Computed values

Task: estimate the r²SCAN result for Co2TiSc(110) surface (#123) (6.3 Å film) (remark: doubtful).
Answer: density of states within about 0.2 eV of the Fermi level 0.792 states/eV per atom, spin polarisation near the Fermi level -21.12 % and largest spin moment on one atom 1.343 μB

Task: estimate the rev-vdW-DF2 result for Mg4Sr(110) surface (#87) (15.2 Å film).
Answer: work function 3.90 eV